First-principles data

| Crystal | Case | Functional | Remark | Infrared band strength per cell for out-of-plane polarisation [km/mol] |
|---|---|---|---|---|
| SiO2 (amorphous, surface OH: 4.1 nm⁻²) | band of the antisymmetric C-H stretch of CH3 bonded to C (2 modes per cell) at the reacting site before the step O-H* + O-Ru(EtCp)* → (O)2Ru* + EtCpH (earlier: Ru(EtCp)(dmpd) binds at O-H and loses dmpd as Hdmpd; dmpd = 2,4-dimethylpentadienyl), computational cell 1.5 nm² in area | r²SCAN+rVV10 | not checked against measurements; one small patch, and a learned potential made the glass | 0.3 |
| Si(100)-(2×1) surface made up of H–Si–Si–NH2 dimers with all NH2 groups on one side of the row | band of the Si-N stretch of NH2 bonded to Si (4 modes per cell), computational cell 1.2 nm² in area | r²SCAN+rVV10 | not checked against measurements | 46 |